Calculated properties

Task: estimate the r2SCAN meta-GGA result for ReSi (P213).
Answer: mean energy of a set of vacancies 1.51 eV

Task: estimate the DFT (PBEsol) result for the (21-30) surface of Ba3Th3MoSb2 (P-62m).
Answer: surface energy 0.63 J/m²

Q: What does an optimally tuned hybrid with spin-orbit coupling give for CdZnO2 (Pna21, orthorhombic)?
A: The calculated band gap is 1.88 eV.

Task: estimate the r2SCAN meta-GGA result for the (109) surface of NiPt6Zn2 (I4/mmm).
Answer: adsorption energy of H by r2SCAN -0.60 eV, adsorption energy of O by r2SCAN 0.60 eV and adsorption energy of H less that of O by r2SCAN -1.20 eV

Task: estimate the r²SCAN+rVV10 result for SnSb6 (R-3m, rhombohedral).
Answer: volume 28.8 Å³ per atom

Task: estimate the DFT (PBEsol) result for helium at an interstitial site in BaNi2Pt6HgSi8 (P1, triclinic) (remark: with one Ba atom pushed out of its site).
Answer: binding energy of one added He atom -0.23 eV and volume that one added He atom takes up 1.6 Å³

Q: What does r²SCAN+rVV10 give for a (001) slab of PtSbAs (Pca21, orthorhombic)?
A: The surface energy is 1.25 J/m².

Task: estimate the r2SCAN meta-GGA result for the (001) surface of Na2Li2ZnTeO6 (Fddd).
Answer: ionization potential 4.39 eV

Q: What does r²SCAN+rVV10 give for In4Nb3O6 (P21/m, monoclinic)?
A: The density is 7.18 g/cm³, the energy above competing phases is 148 meV/atom, the cohesive energy is 5.51 eV/atom and the states at Fermi level is 0.24 per eV per atom.

Task: estimate the r2SCAN meta-GGA result for the (0001) surface of Ti3Ge2N6 (R-3m).
Answer: surface energy 0.06 J/m²

Task: estimate the r2SCAN meta-GGA result for cadmium germanium nitride (I-42d, tetragonal).
Answer: energy of formation -0.08 eV per atom

Task: estimate the r²SCAN+rVV10 result for MgZn3O4 (Pmc21).
Answer: net moment 0.00 μB per atom

Task: estimate the r2SCAN meta-GGA result for LiNi2Ga3 (P4/mmm, tetragonal).
Answer: bulk modulus 108 GPa

Task: estimate the r2SCAN meta-GGA result for a (100) slab of Mg2FeTi3N6 (C2/m, monoclinic).
Answer: adsorption energy of H by r2SCAN -0.32 eV, adsorption energy of OH by r2SCAN -0.43 eV and adsorption energy of H less that of OH by r2SCAN 0.11 eV

Task: estimate the r2SCAN meta-GGA result for the (011) surface of Nb6O (P-1).
Answer: work function 4.33 eV

Task: estimate the HSE06 hybrid DFT result for NaMg2GaTe4 (I-42m, tetragonal).
Answer: calculated least direct gap 2.80 eV and calculated band gap with spin-orbit coupling 2.49 eV

Q: What does r²SCAN+rVV10 give for a (010) slab of CuAsS2 (Pnma, orthorhombic)?
A: The surface energy is 0.35 J/m².

Q: What does r2SCAN meta-GGA give for SrPb6Cu2S8 (C222, orthorhombic)?
A: The net moment is 0.00 μB per atom.

Task: estimate the HSE06 hybrid DFT result for Ba3Bi2O6 (I4/mmm, tetragonal).
Answer: calculated band gap 1.09 eV

Q: What does r2SCAN meta-GGA give for TiW2N4 (P-3m1, trigonal)?
A: The energy of formation is -0.61 eV per atom.

Q: What does r2SCAN meta-GGA give for a (113) slab of Ti2Ge3As (Amm2, orthorhombic)?
A: The surface energy is 0.59 J/m².

Task: estimate the r2SCAN meta-GGA result for Ra4Nb6O13 (P4).
Answer: volume 16.4 Å³ per atom

Task: estimate the r2SCAN meta-GGA result for Zr19TiSnSb12N3 (P312, trigonal).
Answer: net moment 0.00 μB per atom

Q: What does r²SCAN+rVV10 give for KAlTe2 (I4/mcm)?
A: The shear modulus is 16 GPa and the Young's modulus is 39.2 GPa.